Calculated properties

With ωB97X-D3(BJ), we obtain for gaseous Co(acac)(CO) (name: (acetylacetonato)(carbonyl)cobalt) a Co partial atomic charge (Hirshfeld) of 0.26 e, a Hirshfeld charge on the 2,4-pentanedionato ligand of -0.26 e, a net Hirshfeld charge on coordinated CO of -0.01 e, a Co Hirshfeld spin population of 2.00, a Hirshfeld spin population on the acetylacetonato ligand of 0.08 and a Hirshfeld spin density on the CO ligand of -0.07.
With ωB97X-D3(BJ), we obtain for gaseous Co(NH2)(cod)⁻ (doublet, anion of: amido(1,5-cyclooctadiene)cobalt) a Co partial atomic charge (Hirshfeld) of 0.06 e, a Hirshfeld partial charge on the amido ligand of -0.38 e, a Hirshfeld group charge of the cycloocta-1,5-diene ligand of -0.68 e, a Co Hirshfeld spin population of 1.49, a Hirshfeld spin population of the amido group of 0.05 and a Hirshfeld spin population on the 1,5-cyclooctadiene ligand of -0.55.
Calculations on gaseous CoCp(chd)⁻ (doublet, anion of: (1,3-cyclohexadiene)(cyclopentadienyl)cobalt) with ωB97X-D3(BJ) yield a Co partial atomic charge (Hirshfeld) of 0.06 e, a Hirshfeld charge on the Cp ligand of -0.46 e, a Hirshfeld charge on the 1,3-cyclohexadiene ligand of -0.61 e, a Co Hirshfeld spin population of 1.14, a Cp spin population (Hirshfeld) of 0.08 and a Hirshfeld spin population on the 1,3-cyclohexadiene ligand of -0.21.